Simulation summary

hexagonal lanthana, complex of an O vacancy defect and Sr incorporated on the La sublattice (VO–SrLa), charge 0, spin 1/2, on the O site with 6 La at a mean 2.73 Å, about Cs symmetry, nucleus: La with 7 O at 2.35 to 2.73 Å, 5.52 Å from the atom with the most spin by hybrid DFT (HSE06) (remark: the isotropic part lacks core polarization) → A_iso(¹³⁹La) 9.92 MHz, anisotropic ¹³⁹La hyperfine coupling constant b (A∥ = a + 2b) 0.16 MHz
ferroelectric orthorhombic hafnia, complex of an interstitial H atom and La incorporated on the Hf sublattice (Hᵢ–La_Hf), charge +1, spin 1/2, about C1 symmetry, nucleus: La with 8 O at 2.25 to 2.91 Å and 1 H at 2.87 Å, part of the defect, 2.3 Å from the atom with the most spin by r²SCAN on HSE06 geometries (remark: a lower, rearranged state exists; the electron may be partly the host's own; the isotropic part lacks core polarization) → A_iso(¹³⁹La) 117 MHz, anisotropic ¹³⁹La hyperfine coupling constant b (A∥ = a + 2b) 54.8 MHz
monoclinic zirconium dioxide, complex of an O vacancy defect and La incorporated on the Zr sublattice (VO–LaZr), charge -2, spin 1/2, on the O site with 3 Zr at a mean 2.09 Å, about C1 symmetry, nucleus: La with 7 O at 2.26 to 3.16 Å, part of the defect, 3.57 Å from the atom with the most spin by DD-PBE0 on HSE06 geometries (remark: hardly checked against measurements for such a metal; the isotropic part lacks core polarization) → A_iso(¹³⁹La) 5.43 MHz, anisotropic ¹³⁹La hyperfine coupling constant b (A∥ = a + 2b) 5.63 MHz